DFT results

Formula & Space group & Method & V/N [Å³/atom] \\
\hline
NbSi4C5 & R3m & MACE-MPA-0 (machine-learned potential) & 11.4 \\